Simulation summary

At the DFT-r2SCAN level, ScMo<sub>2</sub> (Fd-3m) shows a bulk modulus of 168 GPa.

At the DFT-r2SCAN level, Fe<sub>2</sub>IrZn (P4/mmm) shows a bulk modulus of 195 GPa.